First-principles data

Task: estimate the r²SCAN result for Te substituting for Cu in delafossite ScCuO2 (R-3m) (1 in 7).
Answer: lattice constant a 3.204 Å, c-axis length 17.45 Å, average bond length at the dopant site (2 nearest neighbors) 2.129 Å and per-atom volume change ΔV/V$_{0}$ 1.730 %